DFT results

* MnCoGa2 [P4/mmm], (101) surface: DFT-r2SCAN γ_surf 1.61 J/m²
* Zn2ScAlSeS4 [R3m]: optB86b-vdW formation energy from the elements -1.15 eV atom⁻¹